r²SCANh gives KTaS$_{3}$ in Cc, No. 9 a calculated band-gap energy of 1.98 eV.
r²SCAN predicts that Y$_{11}$Sc$_{2}$Ni$_{6}$ in Cm, No. 8 has a formation energy per atom of -0.19 eV atom⁻¹.
r²SCAN predicts that MgCoGa in Pnma, No. 62 has an energy by which FM order is favored over the best competing order of -72 meV per magnetic atom.
r²SCAN+U predicts that Na$_{2}$Mn$_{3}$F$_{12}$ in P2, No. 3 has an atomic volume of 13.0 Å^3/atom.